vacancy-ordered double perovskite Cs2SnCl6 in Fm-3m, at 2 GPa by GW (G0W0@PBE) → calculated band gap 4.90 eV; vs expt.: Cs2SnCl6 (vacancy-ordered double perovskite, Fm-3m) at ambient pressure: band gap 3.9 eV
BiAsSTe2 in R3m by PBE+D3(BJ) → calculated band gap 0.00 eV